Simulation summary

## amorphous InGaZnO4 of low density (4.75 g/cm³), Ga atom (bonded to 4 O; 3.23 Å from the defect) at an O vacancy holding two H (charge 0; as two H on metals; the missing O was bonded to 2 In, 1 Ga and 1 Zn; nearest metals In at 2.0 Å, Ga at 2.3 Å, In at 2.5 Å, Zn at 2.5 Å and Zn at 3.4 Å)
LAK on r²SCAN geometries results
remark: such values missed their lab check; a learned potential made the glass
⁷¹Ga NMR quadrupolar coupling parameter C_Q: 21.2 MHz

## low-cristobalite SiO2(101) with 4.9 single silanol groups per square nanometre, reaction O-SiMe2(NMe2)* + H → O-SiMe2* + HNMe2 (ligand's removal by a hydrogen atom; following O-H* + SiMe2(NMe2)2 → O-SiMe2(NMe2)* + HNMe2; the grafted Si is bonded to one O of the surface), 1.63 nm² simulation cell
HSE06-D3(BJ)//r²SCAN+rVV10 results
remark: not checked against measurements; the saddle covers only part of the step
activation energy from the adsorbed state: 0.26 eV
ETS relative to separated reactants: 0.22 eV
Ea,rev (from adsorbed products): 0.03 eV
overall kinetic barrier for reaction and desorption (largest cumulative climb between any state and a later one): 0.39 eV

## bare Ru(0001), full inhibitor layer of hexanethiol (bound by HexSH → C6H13S* + ½ H2), 1.57 nm² cell, 5.7 molecules per nm²
optB88-vdW//r²SCAN+rVV10 results
remark: r2SCAN+rVV10 missed its lab check on layers' densities and losses
mean reaction energy per molecule: -2.50 eV
re-adsorption reaction energy of the least strongly bound molecule: -2.46 eV

## a-SiN:H with 20 at.% H (Si44N62H26 model), reaction Si-N + HBr → Si-Br + H-N of one molecule with one Si-N bond, at one 1.79 Å bond picked for a low product and as typical, with the attacked Si bonded to 1 H and 3 N, and the leaving N to 1 H and 2 Si at angles of 109° and 136° to the bond, in the product
r²SCAN+rVV10 results
remark: the glass is a bond-switching model; the molecule falls apart with no barrier
partial charge of the attacked silicon from Bader analysis: 2.88 e
Bader charge of the leaving nitrogen: -1.58 e
Bader charge of the bromine from the molecule: -0.70 e
Bader charge on the transferred H atom: 0.44 e

## Si(100)(2×1) with 0.5 ML OH and 0.5 ML H paired on each dimer, with OH confined to one side of the row, Cl atom (in BCl2; bonded to B; one of 2 alike) of reacted BCl3 (split into BCl2HO (with OH from the slab, with no bond to the surface) and Cl (on Si)), surface concentration Γ = 0.85 nm⁻²
HSE06 ΔSCF on r²SCAN+rVV10 geometries results
remark: not checked against measurements; other products may be lower
Cl 2p3/2 CLS vs. B-bonded Cl in gas-phase BCl3: -2.32 eV

## amorphous HfO2 with 6.7×10¹⁴ OH/cm², reaction [C6H6N]* + Ru(tmm)(CO)3 → [C6H6N]Ru(tmm)(CO)2* + CO (Ru(tmm)(CO)3 = tricarbonyl(trimethylenemethane)ruthenium) at a full inhibitor layer of aniline (bound by aniline + OH* → C6H6N* + H2O; 4.2 per nm²), less one molecule per cell,, 1.19 nm² periodic slab model
optB88-vdW//r²SCAN+rVV10 results
remark: not checked against measurements; from a constrained structure, not a true saddle; one patch of a glass that a learned potential made
ETS relative to the separated reactants: 1.65 eV
activation barrier from the adsorbed state: 2.35 eV

## Si0.5Ge0.5(100)-2×1 surface with one hydrogen atom bonded to each end of every dimer, reaction Ge-H* + Hf(NMe2)4 → Ge-Hf(NMe2)3* + HNMe2 (Hf(NMe2)4 = tetrakis(dimethylamido)hafnium), 1.22 nm² periodic slab model
r²SCAN+rVV10 results
remark: one random arrangement of the alloy
dTS(H–N) of the bond formed in the reaction: 1.43 Å
dTS(Hf–Ge) of the bond formed in the reaction: 4.36 Å
dTS(Ge–H) of the bond cleaved in the reaction: 1.76 Å
dTS(Hf–N) of the bond cleaved in the reaction: 2.13 Å
lower bound on the magnitude of the imaginary vibrational frequency at the transition state: 797 1/cm
zero-point energy of the transition state less that of the separated reactants: 0.02 eV

## H interstitial in an amorphous Ga-Zn mixed oxide (Ga:Zn = 5:1 by moles of metal), structure 3, 174 atoms per cell
r²SCAN + transition-state theory results
remark: a learned potential made the glass; the activation energy is too high, to judge by measurements
log10 D_eff [cm²/s] (T = 100 °C, EF = CBM, trapping at q = -1): -18.7
log10 D_eff [cm²/s] (T = 200 °C, EF = CBM, trapping at q = -1): -15.0
log10 D_eff [cm²/s] (T = 300 °C, EF = CBM, trapping at q = -1): -12.6
log10 D_eff [cm²/s] (T = 400 °C, EF = CBM, trapping at q = -1): -10.9

## *SiH2Cl2 → *SiH2Cl + *Cl over Mo(110)
rev-vdW-DF2 results
remark: it probably has a faster way to split
stretched Si-Cl bond length in the TS geometry (bond breaking): 2.49 Å
TS imaginary mode frequency with a frozen slab (absolute value): 100 1/cm
net adsorbate charge at the transition state from Bader analysis: -0.91 e
ZPE correction to the forward barrier: -0.02 eV

## reaction SiH2F-SiH3 + F⁻ (Si-Si cleavage, aqueous, Si cluster model), with 3 extra explicit water molecules and 1 M etchant, via an associative route
PBE0-D3(BJ)/SMD//B3LYP-D4 results
remark: this method missed its lab check; rough, as its top isn't a saddle
free energy of activation ΔG_act (25 °C, max. rise from reactants or any prior minimum): 75.4 kJ/mol
log10 of the pseudo-first-order Eyring rate constant per bond in s⁻¹ at 25 °C and 1 mol/L etchant: -0.4

## gaseous ZnEt2(AsH3), name: (arsine)diethylzinc
B2GP-PLYP-D3(BJ)//ωB97X-D3(BJ) results
remark: not checked against measurements
vertical ionization potential: 8.23 eV
adiabatic ionisation energy: 7.49 eV

## gas-phase reaction Ba(OEt)2 → Ba(OH)(OEt) + C2H4
ωB97M-V//PBE0-D3(BJ) results
remark: not checked against measurements
ΔH‡ (298 K), one step: 247.5 kJ/mol
single-step barrier height in Gibbs free energy at 298 K and 1 bar: 245 kJ/mol
single-step barrier height in Gibbs free energy at 500 K and 1 bar: 244 kJ/mol
single-step barrier height in Gibbs free energy at 700 K and 1 bar: 243 kJ/mol

## Rh [Fm-3m, no. 225], Cr on a lattice site (Cr_Rh)
PBEsol results
remark: it's magnetic in only some functionals
μ_Cr of the defect atom (local, > 0 if aligned with the cell moment): 0.00 μB